Calculated properties

Ni6Ti7 in R-3m, no. 166, (10-11) face, 8.2 Å thick layer by DFT (r2SCAN) => mean distance to the closest neighbouring atom 2.459 Å, geometric slab thickness excluding atomic radii 7.490 Å, shortest interatomic distance 2.356 Å
Sc4Ru2GaSn in R-3m, neutral Sc vacancy (next to 1 Ga, 4 Ru, 6 Sc and 3 Sn), 32-atom cell, from the pure elements by hybrid DFT (HSE06) (remark: doubtful: it includes the strain energy of another functional's geometry) => formation energy 1.72 eV